Simulation summary

| crystal | symmetry | case | theory | remark | result |
|---|---|---|---|---|---|
| Hf3Zr3GaBi2 | P-62m | (10-10) surface, 19.7 Å film | HSE06 | doubtful: it includes the strain energy of another functional's geometry | specific surface energy 1.56 J/m^2 |
| Sn$_{2}$Ir$_{2}$Mg | - | thin film exposing the (10$\bar{1}$0) face, approximately 12 Å thick, indexed in the unit cell of the ordered structure | optB86b-vdW | - | work function φ 4.76 eV |
| LaIr | P63/mmc | - | HSE06 | - | calculated band gap 0.00 eV |
| Ca4CdAg3 | Im-3m | - | LDA | - | near-Fermi-level density of states (DOS, window half-width ≈ 0.4 eV) 0.712 states/eV per atom |